compound; space group; theory; remark; elastic stiffness c11 [GPa]; elastic stiffness c12 [GPa]; elastic stiffness c13 [GPa]; elastic stiffness c33 [GPa]; elastic stiffness c44 [GPa]
NaMgBN₂; #119; SevenNet-l3i5 (machine-learned potential); -; 75.13; 84.28; 55.42; 100.0; 8.36
HfPdCuGa₂ intermetallic; #119; PET-OMat-S (machine-learned potential); doubtful: the cell is unstable against strain in DFT; 101.2; 160.6; 105.7; 173.2; 42.68
ScPt3Al2; P4/mmm; PET-MAD-S 1.6 (machine-learned potential); doubtful: the cell is unstable against strain in DFT; 140.6; 175.9; 144.0; 233.1; 78.84
Ga3BN3As; P3m1; HSE06 hybrid DFT; doubtful: the cell is unstable against strain in DFT; 219.2; 129.9; 4.49; 36.81; -8.33